Simulation summary

GGA-PBEsol run on W at the coincidence interface of Cu(111) with Si-terminated 3C-SiC(111), one solute atom per 0.72 nm², matched at 13:9 surface cells, rotated by 13.9°, SiC strained by -1.4% and -1.4% (remark: the same calculation in r2SCAN missed its lab check; an idealized interface, with no sites tried inside the SiC; the conductor would break within itself first; includes a transfer of charge that parted faces wouldn't have) finished: change in Griffith work of interfacial separation per solute atom (Rice-Wang, negative if embrittling), solute on the SiC fracture surface = 1.58 eV
GGA-PBEsol run on Al at the coincidence interface of Ru(0001) with TiN(001), one solute atom per 1.01 nm², matched at 16:11 surface cells, rotated by 4.3°, TiN strained by 3.1% and -0.2% (remark: the same calculation in r2SCAN missed its lab check; an idealized interface, with no sites tried inside the TiN) finished: change in Griffith work of interfacial separation per solute atom (Rice-Wang, negative if embrittling), solute on the TiN fracture surface = 2.24 eV
r²SCAN run on Mg at the Σ9 symmetric tilt grain boundary with [1-10] tilt axis and (221) habit plane in fcc Rh, solute concentration at the boundary of 1 atom/0.87 nm² (remark: only its sign was checked against measurements; the host has moments that may be an artifact) finished: Δ(2γ_int) per solute atom in the Rice-Wang model, solute at its most stable site on either fracture surface (negative = embrittling) = -0.80 eV, change in work of separation per unit area (solute at its most stable site on either fracture surface) = -0.15 J/m2
GGA-PBEsol run on interstitial F at the coincidence interface of Al3Sc(111) with N-terminated wurtzite AlN(000-1), 1.16 nm² of interface per solute atom, surface cell ratio 4:13, relative rotation 13.9°, residual AlN strain 3.2% / 3.2% (remark: the same calculation in r2SCAN missed its lab check; an idealized interface, with no sites tried inside the AlN; the conductor would break within itself first; the fracture surfaces are metastable) finished: change in Griffith work of interfacial separation per solute atom (Rice-Wang, negative if embrittling), solute on the Al3Sc fracture surface = -0.90 eV
GGA-PBEsol run on Bi at the coincidence boundary between Cu (111) and hexagonal wurtzite AlN (0001) terminated by Al, 0.72 nm² of interface per solute atom, surface cell ratio 13:9, relative rotation 13.9°, residual AlN strain -2.2% / -2.2% (remark: the same calculation in r2SCAN missed its lab check; an idealized interface, with no sites tried inside the AlN; the conductor would break within itself first; includes a transfer of charge that parted faces wouldn't have) finished: change in Griffith work of interfacial separation per solute atom (Rice-Wang, negative if embrittling), solute on the AlN fracture surface = -3.16 eV
GGA-PBEsol run on sigma-5 (210)[001] symmetric tilt grain boundary in fcc Au with B impurity, solute concentration at the boundary of 1 atom/0.76 nm² (remark: only its sign in r2SCAN was checked against measurements) finished: solute-induced change in the work of separation per solute atom in the Rice-Wang model, solute staying where cleavage leaves it (negative = embrittling) = 0.29 eV
r²SCAN run on Ga at the coincidence-site interface formed by joining Mo(110) to Ru(0001), 1 solute per 1.05 nm², 15:16 surface unit cell match, twist angle 24.7°, Ru strain 3% and 0.9% (remark: this method missed its lab check; an idealized interface, with no sites tried inside the Ru) finished: Rice-Wang change in cleavage work per impurity atom (negative when embrittling), impurity left on the Mo side of the cleaved interface = -0.78 eV, change in ideal work of separation per area, solute remaining on the Mo surface = -0.12 J/m2
GGA-PBEsol run on S at the coincidence interface of Ru(0001) with N-terminated wurtzite AlN(000-1), one solute atom per 0.76 nm², matched at 4:3 surface cells, rotated by 30°, AlN strained by 0.5% and 0.5% (remark: the same calculation in r2SCAN missed its lab check; an idealized interface, with no sites tried inside the AlN) finished: Rice-Wang change in cleavage work per impurity atom (negative when embrittling), impurity left on the Ru side of the cleaved interface = -2.33 eV
GGA-PBEsol run on Ti-substituted Si site at the tetragonal MoSi2(110)–β-Si3N4(0001) coincidence-lattice interface, 0.53 nm² of interface per solute atom, surface cell ratio 3:1, relative rotation 29.9°, residual Si3N4 strain 3.1% / 2.8% (remark: the same calculation in r2SCAN missed its lab check; an idealized interface, with no sites tried inside the Si3N4; the fracture surfaces are metastable) finished: change in Griffith work of interfacial separation per solute atom (Rice-Wang, negative if embrittling), solute on the MoSi2 fracture surface = 0.49 eV
GGA-PBEsol run on Mn_Co substitution at the CSL Σ5 (310)[001] symmetric tilt boundary in CaF2-structured CoSi2, solute concentration at the boundary of 1 atom/0.89 nm² (remark: not checked against measurements; the fracture surfaces are metastable) finished: Δ(2γ_int) per solute atom in the Rice-Wang model, solute at its most stable site on either fracture surface (negative = embrittling) = -0.32 eV
GGA-PBEsol run on Ti substituting for Co at the coincidence interface of Si-terminated CoSi2(111) with Ru(0001), 1 solute per 0.86 nm², 7:13 surface unit cell match, twist angle 5.2°, Ru strain 2% and 2% (remark: the same calculation in r2SCAN missed its lab check; an idealized interface, with no sites tried inside the Ru; the conductor would break within itself first) finished: Rice-Wang change in cleavage work per impurity atom (negative when embrittling), impurity left on the Ru side of the cleaved interface = 0.76 eV
RPBE run on bismuth at the [1-10] tilt Σ3 (112) symmetric coincidence-site-lattice grain boundary in BCC Mo, solute concentration at the boundary of 1 atom/0.73 nm² (remark: only its sign in r2SCAN was checked against measurements) finished: Δ(2γ_int) per solute atom in the Rice-Wang model, solute at its most stable site on either fracture surface (negative = embrittling) = -3.90 eV